transition-state theory on ωB97M(2)//PBE0-D3(BJ) predicts that the gas-phase reaction Sc(OEt)3 → ScH(OEt)2 + MeCHO (remark: not checked against measurements; the saddle lies below the separated products) has a log10 of the high-pressure rate constant in s⁻¹ (200 °C) of -8.9, a log10 of the high-pressure rate constant in s⁻¹ (300 °C) of -4.2 and a log10 of the high-pressure rate constant in s⁻¹ (400 °C) of -0.8.
HSE06 (relaxed in HSE06) gives a-In-Ga-O (In:Ga = 2:1) containing an O_i defect (site relaxing to a peroxide at q = 0, d(O–In) = 2.12, 2.19 Å on the first O and 2.22, 2.25, 2.35 Å on the second) (remark: a learned potential made the glass; not checked against measurements, and a related check on crystals missed; the RPA puts such levels lower in energy; one site in one model) a transition level below conduction band (0/-2) of 0.79 eV.
transition-state theory on optB88-vdW//r2SCAN+rVV10 gives HfI4 adsorbed on clean Cu(111) surface (0.88 nm² surface unit cell, gas-phase pressure of 10 Pa) (remark: not checked against measurements) a log10 of the equilibrium fractional coverage by the intact molecule, ignoring reactions (250 °C) of 0.0.
r2SCAN+rVV10//rev-vdW-DF2 gives the reaction N2H4* → 2 NH2* on Ru(10-11) (remark: not checked against measurements) a reaction energy (each species adsorbed separately) of -2.21 eV.